compound	space group	method	calculated E<sub>g</sub> [eV]
KPtC<sub>3</sub>N<sub>3</sub>	No. 5	HSE06	4.7
Mo<sub>2</sub>AsTeSe<sub>3</sub>	No. 164	HSE06	0.9
Rb3NbS4	I-43m	r²SCAN+D3	2.6
NaTh3Bi2Sb2	R-3m	r²SCAN+rVV10	0.0